Computed values

compound & space group & case & functional & result \\
\hline
monoclinic MoTcO$_{5}$ & C2 & - & r²SCAN+U & shear modulus 38 GPa; Young's modulus 98 GPa \\
cubic Cd$_{6}$TcO$_{8}$ & Fm$\bar{3}$m & - & DFT (r2SCAN) & largest atomic moment 1.78 μB; magnetisation 0.00 T; lead of parallel spins over the best other order -10 meV per magnetic atom \\
trigonal MoO & P$\bar{3}$m1 & without spin polarization & DFT (r2SCAN) & volume 13 Å³ per atom \\
tetragonal La$_{2}$Ti$_{2}$O$_{3}$Te$_{2}$ & I4/mmm & - & r²SCAN+U & volume 20 Å³ per atom \\
cubic Mn$_{2}$NbAl & Fm$\bar{3}$m & - & DFT (PBEsol) & net moment 0.5 μB per atom \\
orthorhombic Zn$_{2}$Ga$_{2}$O$_{5}$ & Cmcm & - & DFT (r2SCAN) & energy of formation -1.8 eV per atom \\
triclinic V$_{2}$AuGe & P1 & - & DFT (r2SCAN) & density 10.29 g/cm³; energy above competing phases 62 meV/atom; cohesive energy 4.43 eV/atom; states at Fermi level 0.45 per eV per atom \\
CoPd5Pb2Bi2Se4 & C2 & - & DFT (r2SCAN) & density 9.37 g/cm³; energy above competing phases 44 meV/atom; states at Fermi level 0.28 per eV per atom \\
Ca3Ga3As4 & C2/m & - & DFT (r2SCAN) & net moment 0.0 μB per atom \\
orthorhombic Ba$_{2}$TiSiP$_{4}$ & Fddd & - & DFT (r2SCAN) & volume 26 Å³ per atom \\
tetragonal Fe$_{4}$GeSi$_{4}$ & P4mm & - & DFT (r2SCAN) & energy of formation -0.2 eV per atom \\
LaGa2Al2 & I4/mmm & - & DFT (r2SCAN) & bulk modulus 78 GPa \\